Calculated properties

GaAlB3N5 (R3m), at 5 GPa by BEEF-vdW => volume per atom 7.9 Å3/atom
NaSnI3 (Cmc21) by rVV10 => E_form -1.13 eV per atom